DFT results

(11-20) ordered Mg₀.₅Cd₀.₅Se surface [No. 160], 6.5-Å-thick slab by PBE+D3(BJ) (remark: doubtful: it includes the strain energy of another functional's geometry) => surface energy 0.6 J/m2